Computed values

At the r2SCAN+rVV10 level, ordered CuGe₀.₅Si₀.₅Te₂ (Fmm2, #42) shows a mean Bader basin volume (Cu) of 17.2 Å³, a mean Bader basin volume (Ge) of 23.5 Å³, a mean Bader basin volume (Si) of 17.0 Å³ and a mean Bader basin volume (Te) of 35.4 Å³.
At the r2SCAN level, YNiPdSi2 (I-4m2) shows an interband ε2 (0.5 eV) of 45, an interband ε2 (0.75 eV) of 42, an interband ε2 (1 eV) of 28, an interband ε2 (1.25 eV) of 16, an interband ε2 (1.5 eV) of 13 and an interband ε2 (2 eV) of 9.4.
At the r2SCAN+U level, K2Cu2IrO6 (R-3m) shows a permittivity at 633 nm (ε1) of -1.0 and a permittivity at 633 nm (ε2) of 4.2.
According to r2SCAN+rVV10, C8H15Cl3N2O4 (P21) has a mean Bader charge (C) of 0.58 e, a mean Bader charge (H) of 0.22 e, a mean Bader charge (O) of -1.27 e, a mean Bader charge (N) of -1.17 e and a mean Bader charge (Cl) of -0.18 e.
According to r2SCAN, Y5Zr3 (Cmmm) has an interband ε2 (3 eV) of 12 and an interband ε2 (5 eV) of 4.5.
At the r2SCAN level, Ba₂O₆UZn (Fm3̄m, #225) shows a field gradient Vzz (Ba) of 0.00 ×10²¹ V/m², a field gradient Vzz (Zn) of 0.00 ×10²¹ V/m², a field gradient Vzz (U) of 0.00 ×10²¹ V/m², a field gradient Vzz (O) of 2.40 ×10²¹ V/m², a field gradient's asymmetry (O) of 0.00 and a quadrupole coupling size (O) of 1.48 MHz.
At the r2SCAN level, CoZr6N4 (Cmcm) (remark: metallic, and in good metals electrons carry most of the heat) shows a bulk over shear modulus of 1.60, a longitudinal sound speed of 7.14 km/s, a transverse sound speed of 4.17 km/s, a mean sound speed of 4.63 km/s, a Debye temperature of 573 K and a minimum lattice thermal conductivity of 1.5 W/(m K).
According to r2SCAN, La₂MnN₃ (Immm, #71) has a distance to the next valence band of its spin of 0.03 eV.
At the r2SCAN level, Rh5Pt4Ga4 (I4/m) shows a field gradient Vzz (Ga) of 5.36 ×10²¹ V/m², a field gradient's asymmetry (Ga) of 0.17, a quadrupole coupling size (Ga) of 22.1 MHz and a highest NQR line (Ga) of 11.1 MHz.
At the r2SCAN level, Cr₂KO₈Pd (P3̄, #147) shows an energy above hull of 25 meV/atom, a cohesive energy of 4.47 eV/atom and a density of 3.67 g/cm³.
At the r2SCAN level, PtYZn₃ (Cmcm, #63) shows a mean Bader charge (Y) of 1.81 e, a mean Bader charge (Pt) of -1.65 e and a mean Bader charge (Zn) of -0.05 e.
According to r2SCAN+rVV10, Br₆K₃Na₂Rb (C2/m, #12) has a nearest neighbours (Na–Br) of 3.00 Å, a nearest neighbours (K–Br) of 3.14 Å and a nearest neighbours (Rb–Br) of 3.28 Å.